amorphous 4:1:1 indium-gallium-zinc oxide, O atom (bonded to 4 In; 2.71 Å from the defect) at an O vacancy (charge +2; the missing O was bonded to 4 In; nearest metals In at 2.2 Å, In at 2.5 Å, In at 2.5 Å, In at 2.6 Å and In at 3.1 Å) by HSE06 on r2SCAN geometries (remark: such values missed their lab check; a learned potential made the glass) -> quadrupole coupling C_Q of ¹⁷O 3.16 MHz
S-doped cubic BN (F-43m) with 3.12% of the N sites substituted (2.7×10²¹ cm⁻³), periodic array of neutral dopants, at the undoped r2SCAN lattice, no spin-orbit coupling by LAK on r2SCAN geometries (remark: the same calculation in HSE06 missed its lab check) -> calculated change in the band gap (undoped host with as many electrons in jellium) -0.047 eV, optical effective mass (undoped host with as many electrons in jellium) 0.448 m_e, unscreened plasma energy (undoped host with as many electrons in jellium) 2.86 eV
adsorbed Si2Cl6 on the Si-terminated (111) surface of C54-phase TiSi2 at a N(CH3)2 precoverage of 3.7 nm⁻², 1.36 nm² cell by rev-vdW-DF2 (remark: this method missed its lab check on clean surfaces) -> adsorption energy (negative if bound) -0.48 eV, change in adsorption energy from the clean surface (positive if weaker) 0.01 eV
clean AlN(10-10) slab, F atom (in F4Mo; bonded to Mo, and to Al of the surface; F-Mo 2.17 Å, F-surface Al 1.79 Å; one of 2 alike) of reacted MoF6 (split into F4Mo (on Al and N) and 2 × F (on Al)), coverage 1.08 per nm² by r2SCAN ΔSCF on r2SCAN+rVV10 geometries (remark: its lab check passed, but had no case like this; other products may be lower; less sure, as electrons probably drifted into a level that the hole pulls down) -> core-level F 1s binding energy (from the vacuum level of the adsorbate-free surface, calibrated to one measured line) 690.68 eV
Ti5Si3 (space group P63/mcm), point defect Cl_i, under 1 bar of Cl2, if no compound forms by RPBE on rescaled r2SCAN geometries (remark: not checked against measurements; beyond the dilute limit, so only a formal value) -> log10 of the solubility in Cl atoms per host atom (100 °C) 7.9, log10 of the solubility in Cl atoms per host atom (400 °C) 1.9, log10 of the solubility in Cl atoms per host atom (800 °C) -0.9
amorphous In-Ga oxide (In:Ga = 2:1), In atom (with a share of the trapped electrons; neighbours O at 2.15, 2.28, 2.38 and 2.41 Å; nearest metal In at 3.02 Å; 3.02 Å from the defect) at interstitial H (charge -1; as a hydroxyl; nearest metals In at 2.8 Å, In at 2.8 Å, In at 3.0 Å, In at 3.0 Å and In at 3.2 Å) by DFT (r2SCAN) (remark: such values missed their lab check, which had only other elements; a learned potential made the glass; metals trap two of the electrons, and in HSE06 such forms are almost never as stable as charge +1; includes a lasting rearrangement of the glass) -> quadrupole coupling C_Q of ¹¹⁵In -354 MHz, field-gradient asymmetry η 0.30
Nb (space group Im-3m), Cu on Nb's site at the 1/2⟨111⟩ screw dislocation, Burgers vector 1/2⟨111⟩, line along ⟨111⟩, one defect per 8.5 Å of line by r2SCAN on PBEsol geometries (remark: this method missed its lab check in other metals) -> binding energy to the dislocation (positive if they attract) 0.11 eV
shorted metal-ferroelectric-metal structure of Pca2_1 HfO2(001) with Mo(110) as top and bottom electrodes, 8 cation planes thick, bcc Mo strained to fit the film, abrupt single-domain model, polarization counted from cubic fluorite, with 1/2 H added for each outermost cation at its top interface, polarized toward the top interface by PBEsol with a finer k-mesh on r2SCAN+rVV10 geometries (remark: the same calculation in HSE06 missed its lab check) -> electron barrier (interface that the polarization points away from) 1.65 eV, electron barrier (interface that the polarization points toward) 1.96 eV, hole barrier (interface that the polarization points away from) 2.75 eV, hole barrier (interface that the polarization points toward) 2.43 eV
reaction Ir(C2H4)2(Cp)* → Ir(cyclo[CCHCHCHCH])(C2H4)2* + H* on Ir(100) by rev-vdW-DF2 (remark: this method missed its lab check) -> activation barrier from the adsorbed reactant 0.58 eV, energy of the transition state relative to the gas-phase reactant -1.03 eV
amorphous oxide of In and Zn in the atomic ratio 1:5, O atom (bonded to 1 In and 3 Zn; 3.09 Å from the defect) at two interstitial H from a split H2 (charge 0; as one H on metal and a hydroxyl; the metals nearest to either H are Zn at 1.7 Å, Zn at 1.7 Å, Zn at 2.3 Å, Zn at 2.4 Å and Zn at 2.6 Å) by DFT (r2SCAN) (remark: not checked against measurements; a learned potential made the glass; with the core hole its sign may differ) -> initial-state O 1s binding-energy shift (relative to its element's mean in the defect-free film) -0.17 eV, initial-state O 1s binding-energy shift (relative to the same atom without the defect) -0.30 eV
reaction Ni(PF3)* → Ni* + PF3* on Ni-terminated δ-Ni2Si(100) (axes b < a < c) precovered with 15.3 Si per nm², 1.05 nm² cell by optB88-vdW//rev-vdW-DF2 (remark: the same calculation in rev-vdW-DF2 missed its lab check on clean surfaces' barriers; it binds differently on the clean surface; the clean surface's value is doubtful) -> energy of the transition state less that on the clean surface, both relative to the gas 0.47 eV
SiO2 on Si0.5Ge0.5(001) coherently strained to Si, Si dangling bond (backed by two Si and one Ge, a centre of the Pb family) with N in place of the Si near the interface, 0.9 Å into the Si0.5Ge0.5 from interface 1 by hybrid DFT (HSE06) (remark: one site in one model; this method missed its lab check) -> isotropic Ge-73 hyperfine coupling of the atom with the most spin (charge state -1) -282.7 MHz
TaSi2 (space group P6222), point defect H_i, under 1 bar of H2, if no compound forms by RPBE on rescaled r2SCAN geometries (remark: not checked against measurements) -> log10 of the solubility in H atoms per host atom (100 °C) -18.6, log10 of the solubility in H atoms per host atom (400 °C) -12.0, log10 of the solubility in H atoms per host atom (800 °C) -8.9
Ti2N (space group P42/mnm), Ga migration by the vacancy mechanism, on Ti's site, paired with a vacancy of Ti, rich limits set by the pure elements or spontaneous vacancies, ignoring other compounds by DFT (r2SCAN) (remark: this method missed its lab check; diffusion in real samples may be far faster) -> activation energy of diffusion with equilibrium vacancies (Ti-rich) 5.76 eV, activation energy of diffusion with equilibrium vacancies (N-rich) 3.56 eV
HfZrO4 (space group Pc), (Si_Hf–V_O) defect complex, on the O site with 2 Hf + 1 Zr neighbours at a mean 2.11 Å, net spin 1 μB at charge +1 and 0 μB at charge 0, in a metastable form at charge +1 by HISS + one-dimensional multiphonon theory with HSE06 coupling (remark: it has rearranged away from the named sites; one charge is never the lowest (negative U); the host also self-traps holes; such values missed their lab check badly, and real capture can be far faster) -> direct multiphonon capture cross-section at 300 K (hole capture at charge 0) 1.3e-22 cm²
P-4m2 GaAlAs2 with 6.8×10²⁰ Si atoms/cm³ occupying 6.25% of the Al positions, ordered alloy, periodic array of neutral dopants, at the undoped r2SCAN lattice by DFT (r2SCAN) (remark: not checked against measurements; rough, as the carriers share unlike valleys) -> mean linear lattice strain if the cell were freed 0.002 %, lattice strain along c if the cell were freed 0.066 %, lattice strain perpendicular to c if the cell were freed -0.031 %, linear lattice strain per dopant density 0.02 Å³, calculated change in the band gap from the dopants' lattice strain alone -0.002 eV
ZnTe, (Cl_Te–H_i) defect complex, in its lowest form at each charge by DFT (r2SCAN) (remark: the pair may not be bound; not checked against measurements) -> transition level above valence band (+2/0) 0.09 eV, pressure coefficient of the transition level's height above the valence band (+2/0) -93 meV/GPa, pressure coefficient of the transition level's depth below the conduction band (+2/0) 194 meV/GPa
tetragonal (P42/nmc) HfO2 with Y on 12.5% of the cation sites and compensating vacancies on 3.12% of the O sites, clamped to the polar phase's (111) plane at +2% biaxial strain, in its own lowest orientation, one quasi-random Hf28Y4O62 cell by HSE06 on r2SCAN+rVV10 geometries (remark: not checked against measurements; the tetragonal cell is distorted, and is tetragonal only on average) -> highest filled level relative to the polar Pca21 film's (aligned at the anions) 0.03 eV, lowest empty level relative to the polar Pca21 film's (aligned at the anions) 0.50 eV
Cu(Me-amd) adsorbed on Al-terminated θ-CuAl2(001) precovered with 16.4 H per nm², 1.46 nm² cell, Me-amd: N,N'-dimethylacetamidinate by optB88-vdW//rev-vdW-DF2 (remark: the same calculation in rev-vdW-DF2 missed its lab check on clean surfaces; the surface itself rearranges; the layer rearranges into a higher form than its reference, and a lower one may exist; an adsorbed state may be short-lived; it may split as it lands; the search may have missed a lower arrangement of the layer; may include a further rebuilding of the surface) -> adsorption energy (negative if bound) -4.41 eV, change in adsorption energy from the clean surface (positive if weaker) 0.07 eV
solid SnF4 (space group I4/mmm), etch reaction SnF4(s) + 2 CH3COOH(g) → SnF2(CH3COO)2(g) + 2 HF(g) by r2SCAN+rVV10 -> overall reaction energy per atom removed 1.37 eV
amorphous oxide of Ga and Zn in the atomic ratio 2:1, O atom (neighbours Ga at 1.81 Å (which has 4 O), Zn at 1.94 Å (4 O), Zn at 1.96 Å (3 O); 2.27 Å from the defect) at an O vacancy (charge +1; the missing O was bonded to 2 Ga and 2 Zn; nearest metals Zn at 1.8 Å, Zn at 1.8 Å, Ga at 2.1 Å, Ga at 2.4 Å and Ga at 3.5 Å) by DFT (r2SCAN) (remark: not checked against measurements; a learned potential made the glass; this form is never the stable one in HSE06) -> isotropic ¹⁷O hyperfine coupling -82.0 MHz, principal ¹⁷O hyperfine value (smallest in size) -72.0 MHz, principal ¹⁷O hyperfine value (middle in size) -72.0 MHz, principal ¹⁷O hyperfine value (largest in size) -100 MHz
Ge4SeS3 (space group P-1), substitutional vanadium on the Ge site, an ordered alloy, on the 2i site with 3 S neighbours at a mean 2.44 Å by DD-RSH-CAM -> distance from the V atom to its nearest neighbour, S (charge 0) 2.49 Å, displacement of the V atom from the lattice site (charge 0) 0.71 Å
Si0.5Ge0.5(100)-(2×1), with one H on each dimer atom, In atom (in Cl3In; bonded to 3 Cl, and to Ge of the surface) of reacted InCl3 (inserted into a surface Ge-Si bond), coverage 0.82 per nm² by r2SCAN ΔSCF on r2SCAN+rVV10 geometries (remark: its lab check passed, but had no case like this; one random arrangement of the alloy; its calibration, in a metal, may not carry over; other products may be lower) -> core-level In 3d5/2 binding energy (from the vacuum level of the adsorbate-free surface, calibrated to one measured line) 449.60 eV
the reaction CuI* + Al* → AlI* + Cu* on Al/Cu-terminated η2-CuAl(001) (axes b < c < a) by harmonic transition-state theory on rev-vdW-DF2 (remark: this method missed its lab check on barriers) -> log10 of the forward rate constant in s⁻¹ (200 °C, per site at unit coverages) 6.0, log10 of the forward rate constant in s⁻¹ (300 °C, per site at unit coverages) 7.1, log10 of the forward rate constant in s⁻¹ (400 °C, per site at unit coverages) 7.9, log10 of the backward rate constant in s⁻¹ (300 °C, per site at unit coverages) 10.8